DFT results

## nitrogen incorporated in place of oxygen in the amorphous In2O3 network, former O site (4 × In, originally 2.10, 2.18, 2.21, 2.22 Å), EF at CB edge, vs. 1/2 N2 and 1/2 O2
DD-PBE0 results
remark: a learned potential made the glass; not checked against measurements, and a related check on crystals missed; one site in one model
formation energy (charge +1): 4.79 eV
formation energy (charge -1): 4.06 eV